When the dissociation of adsorbed SiCl₃OCH(CH₃)₂ into adsorbed CH₃CH(CH₃)O and SiCl₃ on Si-terminated C49 TiSi₂(021) (lattice parameters a < c < b) is calculated with RPBE//rev-vdW-DF2 (remark: not checked against measurements), the reaction energy relative to isolated adsorbed species, without coadsorbate interactions is -0.34 eV.
When an O atom (bonded to 1 In, 2 Ga and 1 Zn; 2.69 Å from the defect) at an O vacancy holding one H (charge +1; as H on metal; the missing O was bonded to 1 In, 1 Ga and 1 Zn; nearest metals In at 1.7 Å, Ga at 2.1 Å, Zn at 2.2 Å, Zn at 2.8 Å and Ga at 3.0 Å) in amorphous phase of InGaZnO₄ (3 K/ps quench) is calculated with HSE06 on r²SCAN geometries (remark: such values missed their lab check; a learned potential made the glass), the ¹⁷O NMR quadrupolar coupling parameter C_Q is -4.68 MHz.